Compound; Symmetry; System; Theory; net magnetic moment μ [Bohr magnetons per atom]
VNbO4; Cmm2; (010) surface, 10.0 Å film; DFT (PBEsol); 0.29